| crystal | space group | system | method | result | observed |
|---|---|---|---|---|---|
| Fe$_{3}$Ga | Fm$\bar{3}$m, No. 225 | with the lattice vectors of Fe$_{3}$Si | SCAN | density of states within about 0.2 eV of the Fermi level 0.913 states/eV per atom; mean Fermi velocity 2.952 10⁵ m/s; spin polarisation near the Fermi level -58.25 %; largest spin moment on one atom 2.393 μB | unstrained Fe3Ga (Fm-3m): ordered moment = 2.18 μB (for Fe, 298 K, site D) |
| TiAgAl$_{2}$ | P3m1, No. 156 | - | PW91 | density of states within about 0.2 eV of the Fermi level 0.947 states/eV per atom | - |